formula	space group	system	experiment	theory	result
trigonal MgHgZn4S6	P3m1	-	-	hybrid DFT (HSE06)	calculated max. energy gap near E_F 2.055 eV; calculated HOMO-LUMO energy gap ΔE_HL 2.055 eV
hexagonal MgCdZnSe3	P63mc	-	-	r2SCAN+SOC	calculated max. energy gap near E_F 1.516 eV; calculated HOMO-LUMO energy gap ΔE_HL 1.516 eV
tetragonal ordered In0.6Al0.4N	I-4m2	-	In0.6Al0.4N (alloy, P63mc): optical gap 2.3 eV (film, 298 K, apparent gap, high residual carrier concentration, optical transmittance)	DFT-LDA	calculated max. energy gap near E_F 0.734 eV; calculated HOMO-LUMO energy gap ΔE_HL 0.734 eV
orthorhombic In4GaAl2P7	Imm2	-	-	DFT (PBEsol)	calculated max. energy gap near E_F 1.142 eV; calculated HOMO-LUMO energy gap ΔE_HL 1.142 eV
monoclinic Cs6Li9SBr14	Cm	-	-	hybrid DFT (HSE06)	calculated max. energy gap near E_F 2.666 eV; calculated HOMO-LUMO energy gap ΔE_HL 2.317 eV; largest local magnetic moment (spin contribution) 0.576 μ_B
two-layer pseudowollastonite (monocalcium silicate)	C2/c	-	-	DD-PBE0	calculated max. energy gap near E_F 8.453 eV; calculated HOMO-LUMO energy gap ΔE_HL 8.453 eV
monoclinic CdZn5O6	C2/m	neutral O vacancy (V_O) (next to 1 Cd and 5 Zn), supercell size: 24 atoms	-	DSH	calculated max. energy gap near E_F 2.030 eV; calculated HOMO-LUMO energy gap ΔE_HL 2.030 eV
monoclinic ordered Cs0.5Rb0.5TlI2	P2/m	Sr dopant on a Cs site (Sr_Cs), sublattice concentration 1/4	-	DFT (PBEsol)	calculated max. energy gap near E_F 2.711 eV; calculated HOMO-LUMO energy gap ΔE_HL 0.000 eV
tetragonal caesium tetrachloropalladate(II)	P4/mmm	-	-	GW (G₀W₀@r2SCAN)	calculated max. energy gap near E_F 4.744 eV; calculated HOMO-LUMO energy gap ΔE_HL 4.744 eV
tetragonal KMoPO5Cl	P4/nmm	Se dopant on a P site (Se_P), sublattice concentration 1/4	-	DFT (r2SCAN)	calculated max. energy gap near E_F 1.333 eV; calculated HOMO-LUMO energy gap ΔE_HL 1.073 eV
triclinic BaAu2SiS3Se	P1	P dopant on a S site (P_S) (site 3 of 3), 8.33% P substitution	-	DFT (r2SCAN)	calculated max. energy gap near E_F 1.165 eV; calculated HOMO-LUMO energy gap ΔE_HL 0.000 eV
In5Al3P3As5	Pm	neutral As-on-P antisite (next to 4 In), 32-atom cell	-	hybrid DFT (HSE06)	calculated max. energy gap near E_F 1.457 eV; calculated HOMO-LUMO energy gap ΔE_HL 1.457 eV